{"compound": "CHF3 adsorbed on hydroxylated wurtzite ZnO(0001), with 5.6 bridging OH per nm²", "system": "coverage 0.92 per nm², intact", "method": "r²SCAN+rVV10", "remark": "the slab has an unscreened polarization field; a bond of the surface opens", "d_min(H_ads···O_surf), nonbonded [Å]": 2.00, "maximum adsorption-induced C–F bond length change [Å]": 0.015, "maximum adsorption-induced C–H bond length change [Å]": 0.007}